First-principles data

Calculations on Na<sub>Mo</sub> (site 1 of 2) in MoN (molybdenum mononitride) (P31c, No. 159) (1 in every 16 substituted) with r2SCAN yield a substitution energy E<sub>sub</sub> of 1.0 eV. Calculations on Ba substituting for Sr (next to 4 Sn and 12 Zn) in Sr2Zn5Sn3 (Cmm2) (1 in 6) with HSE06 yield a substitution energy E<sub>sub</sub> of -0.1 eV. Calculations on Sn substituting for Ga in L12 ScGa3 (Pm-3m) (1 in 24) with PET-MAD-S 1.6 (machine-learned potential) yield a substitution energy E<sub>sub</sub> of 0.6 eV. Calculations on Au<sub>Cd</sub> in CdSe (cadmium(II) selenide) (Fm-3m, No. 225) (1 in every 16 substituted) with r2SCAN+D3(BJ) (remark: doubtful: it includes the strain energy of another functional's geometry) yield a substitution energy E<sub>sub</sub> of 1.8 eV. With MACE-MPA-0 (machine-learned potential), we obtain for Cd<sub>Au</sub> in LaAu<sub>2</sub>ZnAl<sub>2</sub> (C2/m, No. 12) (1 in every 8 substituted) a substitution energy E<sub>sub</sub> of 1.3 eV. Calculations on Ga<sub>Pb</sub> (next to 4 Se and 2 Te) in Pb<sub>3</sub>SnSe<sub>3</sub>Te (Amm2, No. 38) (1 in every 12 substituted) with r2SCAN yield a substitution energy E<sub>sub</sub> of 1.0 eV. With HSE06, we obtain for As<sub>Se</sub> (site 2 of 7) in GeGa<sub>4</sub>Se<sub>7</sub> (Pc, No. 7) (1 in every 28 substituted) a substitution energy E<sub>sub</sub> of 1.7 eV. With PBEsol, we obtain for Cd<sub>Al</sub> in Ag<sub>4</sub>Cu<sub>3</sub>Al (P3m1, No. 156) (1 in every 4 substituted) a substitution energy E<sub>sub</sub> of 0.5 eV. Calculations on P<sub>S</sub> (site 6 of 7) in GeSb<sub>4</sub>S<sub>7</sub> (P2<sub>1</sub>/m, No. 11) (1 in every 28 substituted) with LDA (remark: doubtful: it includes the strain energy of another functional's geometry) yield a substitution energy E<sub>sub</sub> of 1.9 eV. With r2SCAN+D3(BJ), we obtain for Cl<sub>S</sub> (site 1 of 3) in Ta<sub>4</sub>MoS<sub>3</sub>Se<sub>7</sub> (Cm, No. 8) (1 in every 9 substituted) a substitution energy E<sub>sub</sub> of -0.6 eV. Calculations on Te substituting for B in VB2 (P-3m1) (1 in 36) with r2SCAN+SOC yield a substitution energy E<sub>sub</sub> of 12.1 eV. Calculations on N substituting for O (site 1 of 3) in TmAl3B4O12 (R32) (1 in 24) with HSE06 (remark: doubtful: it includes the strain energy of another functional's geometry) yield a substitution energy E<sub>sub</sub> of 4.8 eV. Calculations on Ga<sub>Si</sub> (next to 1 Ge and 3 Si) in Ge<sub>2</sub>Si<sub>3</sub> (I4<sub>1</sub>, No. 80) (1 in every 24 substituted) with PET-MAD-S 1.6 (machine-learned potential) yield a substitution energy E<sub>sub</sub> of 0.1 eV. Calculations on Ge substituting for In (site 3 of 3) in Cu4In3AlSe8 (P1) (1 in 6) with r2SCAN (remark: doubtful) yield a substitution energy E<sub>sub</sub> of 1.7 eV. Calculations on Zn<sub>Ni</sub> in MgScNi<sub>4</sub> (F-43m, No. 216) (1 in every 16 substituted) with MS0 (remark: doubtful: it includes the strain energy of another functional's geometry) yield a substitution energy E<sub>sub</sub> of 0.0 eV. Calculations on Sc substituting for W (site 1 of 2) in monoclinic WO3 (P21/c) (1 in 8) with vdW-DF2 (remark: doubtful: it includes the strain energy of another functional's geometry) yield a substitution energy E<sub>sub</sub> of 2.7 eV. With r2SCAN, we obtain for La<sub>Sr</sub> in SrCaBi<sub>6</sub> (P4/mmm, No. 123) (1 in every 4 substituted) (remark: doubtful) a substitution energy E<sub>sub</sub> of -0.5 eV. With LDA, we obtain for N<sub>S</sub> (site 2 of 2) in Al<sub>2</sub>S<sub>2</sub>ClBr (Cm, No. 8) (1 in every 12 substituted) (remark: doubtful: it includes the strain energy of another functional's geometry) a substitution energy E<sub>sub</sub> of 2.0 eV. Calculations on P<sub>S</sub> (site 3 of 5) in Sn<sub>4</sub>PtS<sub>10</sub> (P-3m1, No. 164) (1 in every 30 substituted) with rVV10 yield a substitution energy E<sub>sub</sub> of 2.1 eV. Calculations on Au<sub>Pd</sub> (4-fold site) in Ca<sub>2</sub>MgPd<sub>3</sub>As<sub>4</sub> (P-4m2, No. 115) (1 in every 12 substituted) with PBEsol yield a substitution energy E<sub>sub</sub> of 0.5 eV. Calculations on Al<sub>Pt</sub> in TiPtTe<sub>4</sub> (P-3m1, No. 164) (1 in every 4 substituted) with r2SCAN+D3(BJ) yield a substitution energy E<sub>sub</sub> of 0.2 eV. With OFR2, we obtain for Zn<sub>Ga</sub> (site 3 of 6) in Ga<sub>6</sub>TeSe<sub>2</sub>S<sub>3</sub> (P3m1, No. 156) (1 in every 18 substituted) (remark: doubtful: it includes the strain energy of another functional's geometry) a substitution energy E<sub>sub</sub> of 0.6 eV. Calculations on Ag<sub>Ru</sub> in pyrite-type ruthenium oxide (1 in every 8 substituted) with AM05 yield a substitution energy E<sub>sub</sub> of 3.0 eV. Calculations on P<sub>Sb</sub> (site 2 of 3) in InGa<sub>3</sub>AsSb<sub>3</sub> (Pm, No. 6) (1 in every 12 substituted) with SevenNet-0 (machine-learned potential) yield a substitution energy E<sub>sub</sub> of -0.4 eV. With MACE-MPA-0 (machine-learned potential), we obtain for Ti<sub>Sc</sub> (next to 2 Hf, 9 Sc and 1 Zr) in Sc<sub>8</sub>Hf<sub>2</sub>Zr (P-1, No. 2) (1 in every 24 substituted) a substitution energy E<sub>sub</sub> of 0.2 eV. Calculations on Se<sub>Te</sub> in Ti<sub>3</sub>Te (P1, No. 1) (1 in every 8 substituted) with HSE06 yield a substitution energy E<sub>sub</sub> of -1.0 eV. With LDA, we obtain for Ag<sub>Cu</sub> in stannite Cu<sub>2</sub>CdSiTe<sub>4</sub> (1 in every 8 substituted) a substitution energy E<sub>sub</sub> of 0.1 eV. With HSE06, we obtain for P<sub>S</sub> (site 1 of 3) in Cu<sub>2</sub>GeS<sub>3</sub> (copper germanium sulphide) (Fdd2, No. 43) (1 in every 12 substituted) (remark: doubtful: it includes the strain energy of another functional's geometry) a substitution energy E<sub>sub</sub> of 1.6 eV. With r2SCAN, we obtain for Mn substituting for Ni in BiNiF6 (R-3) (1 in 4) a substitution energy E<sub>sub</sub> of -4.2 eV. With MACE-MPA-0 (machine-learned potential), we obtain for La<sub>K</sub> in KNbO<sub>3</sub> (potassium niobium oxide) (Pm, No. 6) (1 in every 6 substituted) a substitution energy E<sub>sub</sub> of -3.1 eV. Calculations on Zr<sub>Hf</sub> in HfNi<sub>2</sub>Cu (I4/mmm, No. 139) (1 in every 8 substituted) with OFR2 (remark: doubtful: it includes the strain energy of another functional's geometry) yield a substitution energy E<sub>sub</sub> of 0.2 eV. Calculations on Se substituting for O (site 4 of 6) in ZrW2O8 (Pmn21) (1 in 32) with r2SCAN+rVV10 (remark: doubtful: it includes the strain energy of another functional's geometry) yield a substitution energy E<sub>sub</sub> of 2.9 eV.